First-principles data

Calculations on monoclinic K2Se2O7 [C2] with DFT-r2SCAN yield a magnetic moment of 0.00 μB per atom.

Calculations on tetragonal LaMnSbTe [P4/nmm] with r2SCAN+rVV10 yield a magnetic moment of 0.00 μB per atom.

Calculations on Tm3ScS6 [Ia-3] with DFT-r2SCAN (remark: 4f moments left out) yield a magnetic moment of 0.00 μB per atom.

Calculations on monoclinic Hf2GeO6 [P21/c] with DFT-r2SCAN yield a magnetic moment of 0.00 μB per atom.

With r2SCAN+U+rVV10, we obtain for trigonal BiNi2AlO6 [P-3c1] a magnetic moment of 0.00 μB per atom.

With r2SCAN+rVV10, we obtain for trigonal Zn3NiTe5 [P3m1] (remark: the magnetic order is undecided) a magnetic moment of 0.02 μB per atom.

With DFT-r2SCAN, we obtain for SrCu3SbO5 [P1] a magnetic moment of 0.00 μB per atom.

With r2SCAN+U, we obtain for monoclinic ZrTiO3 [Cc] (remark: the magnetic order is undecided) a magnetic moment of 0.10 μB per atom.